rev-vdW-DF2//r2SCAN+rVV10 gives the reaction O(surface) + F2(g) → 2 F(surface) + 1/2 O2(g) on fluorinated MgO(111), with 13.1 bridging F per nm², after replacing 2.2 O per nm² by 2 F each (0.92 nm² cell) (remark: not checked against measurements; a rebuilt layer, which a real surface needn't reach) a cumulative average reaction energy up to this coverage, starting from zero of -3.89 eV.
r2SCAN+rVV10 predicts that the reaction HBr(g) → Br(surface) + 1/2 H2(g) on initially bare Ge(100), with buckled dimers (p(2×2)), after adsorbing 3.1 Br per nm² (1.28 nm² cell) (remark: this method missed its lab check on metals) has a cumulative average reaction energy up to this coverage, starting from zero of -1.49 eV.
rev-vdW-DF2//r2SCAN+rVV10 gives the reaction Br(g) → Br(surface) on Br-covered Si(100) at 5.1 Br atoms/nm², starting from the clean p(2×2) buckled-dimer surface (A = 1.18 nm² per surface cell) (remark: r2SCAN+rVV10 missed its lab check on metals) a cumulative average reaction energy up to this coverage, starting from zero of -3.49 eV.
r2SCAN+rVV10 predicts that the reaction N(surface) + 3/2 Cl2(g) → 3 Cl(surface) + 1/2 N2(g) on initially clean GaN(10-10) with 1.0 nm⁻² of N replaced, each by 3 Cl (A = 0.99 nm² per surface cell) (remark: not checked against measurements) has a cumulative average reaction energy up to this coverage, starting from zero of -6.54 eV.